Calculated properties

Within r²SCAN+rVV10, RuCp2 adsorbed on hydroxylated anatase TiO2(001), with 4.7 terminal OH per nm² (associative (non-dissociative) adsorption at 0.78 nm⁻²) (remark: the real surface's reconstruction is left out) is found to have a shortest bond from adsorbate Ru to surface H of 2.39 Å and a largest change in Ru-C bond length on adsorption of 0.020 Å.